DFT results

Formula & Space group & Method & Phonon cutoff energy [meV] \\
\hline
HfVSi & P4/nmm & PBEsol with spin–orbit coupling & 49 \\